Calculated properties

Within LC-ωPBE-D3(BJ)/SMD//B3LYP-D4, Mo–O bond cleavage in MoO2(OH)-OMoO2OH (a cluster model of MoO3) by F⁻ in aqueous solution (2 further explicit waters, etchant at 1 mol/L, a path on which the metal first binds the new group) (remark: this method missed its lab check; the metal has fewer neighbors than in many solids, so may react far more easily than its film; the metal may hold too few waters; ωB97M-V's barriers on metals are below measured ones; forms with a further bridge, which can be much lower, were left out) is found to have an activation free energy at 25 °C (largest rise from the reactants or any earlier minimum) of 41.8 kJ mol⁻¹ and a log10 of the per-bond transition state theory rate in s⁻¹ at 25 °C in 1 M etchant of 5.5. the Si-C bond of SiF3-C2H5 cleaved by water in aqueous solution (a cluster model of an as-made or plasma-treated low-k film) (3 further explicit waters, in pure water, an alternative to the lowest path found, associative path) was studied in r2SCAN-D4/SMD//B3LYP-D4 (remark: this method missed its lab check), where its activation free energy at 25 °C (largest rise from the reactants or any earlier minimum) equals 127.4 kJ mol⁻¹. the aqueous reaction of water with the SiGe model cluster Ge(SiH3)(OH)2-SiH3 that breaks the Ge–Si bond (1 further explicit water, in pure water, direct path with no adduct) was studied in r2SCAN-D4/SMD//B3LYP-D4 (remark: this method missed its lab check; ωB97M-V's barriers for Ge and SiGe are far above those from measured etch rates), where its activation free energy at 25 °C (largest rise from the reactants or any earlier minimum) equals 158.7 kJ mol⁻¹ and its base-10 logarithm of the per-bond Eyring rate (s⁻¹) in neat water at 25 °C equals -15.0. Within ωB97M-V/SMD//B3LYP-D4, H3PO4-mediated Si–N bond breaking with H3O⁺ participation in the Si(NHSiH3)(NH2)2-NH2 cluster model of SiN_x in aqueous media (3 further explicit waters, etchant at 1 mol/L, its parts already together, a second alternative to the lowest path found, associative path) (remark: this method missed its lab check; ωB97M-V's Si-N barriers are far below those from measured etch rates) is found to have an activation free energy at 25 °C (largest rise from the reactants or any earlier minimum) of 43.1 kJ mol⁻¹. F⁻-assisted Ge–Si bond oxidation by H2O2 in water for the GeH(SiH3)2-SiH3 cluster model of SiGe (3 further explicit waters, etchant at 1 mol/L, its parts already together, an alternative to the lowest path found, multistep oxidation) was studied in PBE0-D3(BJ)/SMD//B3LYP-D4 (remark: this method missed its lab check; rough, as a constrained structure stands in for a saddle; ωB97M-V's barriers for Ge and SiGe are far above those from measured etch rates), where its activation free energy at 25 °C (largest rise from the reactants or any earlier minimum) equals 89.8 kJ mol⁻¹. the aqueous oxidation of the Si-H bond of Si(OSiH3)(SiH3)2-H (a cluster model of silicon's native oxide) by peracetic acid with HF (3 further explicit waters, etchant at 1 mol/L, its parts already together, an alternative to the lowest path found, one-step oxidation) was studied in PBE0-D3(BJ)/SMD//B3LYP-D4 (remark: this method missed its lab check), where its activation free energy at 25 °C (largest rise from the reactants or any earlier minimum) equals 116.7 kJ mol⁻¹. Within LC-ωPBE-D3(BJ)/SMD//B3LYP-D4, OH⁻-induced splitting of Ge(OH)3-OGe(OH)3 (GeO2 model cluster) at its Ge–O bond under aqueous conditions (4 further explicit waters, etchant at 1 mol/L, associative path) (remark: this method missed its lab check) is found to have an activation free energy at 25 °C (largest rise from the reactants or any earlier minimum) of 35.9 kJ mol⁻¹ and a log10 of the per-bond transition state theory rate in s⁻¹ at 25 °C in 1 M etchant of 6.5. aqueous acid attack by H3O⁺ on cluster-modeled MoO3 (MoO2(OH)-OMoO2OH) with hydrolytic Mo-O bond rupture (2 further explicit waters, etchant at 1 mol/L, hydrolysis) was studied in r2SCAN-D4/SMD//B3LYP-D4 (remark: this method missed its lab check; the metal has fewer neighbors than in many solids, so may react far more easily than its film; the metal may hold too few waters; ωB97M-V's barriers on metals are below measured ones; forms with a further bridge, which can be much lower, were left out), where its activation free energy at 25 °C (largest rise from the reactants or any earlier minimum) equals 44.5 kJ mol⁻¹ and its log10 of the per-bond transition state theory rate in s⁻¹ at 25 °C in 1 M etchant equals 5.0. Ga-P bond oxidation in an aqueous medium with H2O2 as the oxidizing agent (GaP represented by a Ga(OH)2(H2O)-PH2 cluster) (no further explicit waters, etchant at 1 mol/L, multistep oxidation) was studied in DLPNO-CCSD(T)/CBS//B3LYP-D4 plus ωB97M-V/SMD solvation (remark: this method missed its lab check; B3LYP-D4 and ωB97M-V disagree, so the saddle may be misplaced; the metal has fewer neighbors than in many solids, so may react far more easily than its film; the metal may hold too few waters; ωB97M-V's barriers on metals are below measured ones), where its activation free energy at 25 °C (largest rise from the reactants or any earlier minimum) equals 95.1 kJ mol⁻¹ and its log10 of the per-bond transition state theory rate in s⁻¹ at 25 °C in 1 M etchant equals -3.9. aqueous Si–N bond cleavage in Si(NHSiH3)3-NH2 (Si3N4 cluster model) by H2O with the assistance of H3PO4 (3 further explicit waters, etchant at 1 mol/L, an alternative to the lowest path found, associative path) was studied in ωB97M-V/SMD//B3LYP-D4 (remark: this method missed its lab check; ωB97M-V's Si-N barriers are far below those from measured etch rates), where its activation free energy at 25 °C (largest rise from the reactants or any earlier minimum) equals 34.3 kJ mol⁻¹. Within r2SCAN-D4/SMD//B3LYP-D4, the aqueous cleavage of the Si-Si bond of SiF3-SiH2PH2 (a cluster model of phosphorus-doped silicon) by water (3 further explicit waters, in pure water, associative path) (remark: this method missed its lab check) is found to have an activation free energy at 25 °C (largest rise from the reactants or any earlier minimum) of 81.8 kJ mol⁻¹ and a base-10 logarithm of the per-bond Eyring rate (s⁻¹) in neat water at 25 °C of -1.5. the aqueous-phase attack of the HF2⁻ ion that cleaves the Si–N bond of SiF3-N(SiH3)2 (a cluster representing silicon nitride) (2 further explicit waters, etchant at 1 mol/L, an alternative to the lowest path found, associative path) was studied in r2SCAN-D4/SMD//B3LYP-D4 (remark: this method missed its lab check; ωB97M-V's Si-N barriers are far below those from measured etch rates), where its activation free energy at 25 °C (largest rise from the reactants or any earlier minimum) equals 25.1 kJ mol⁻¹.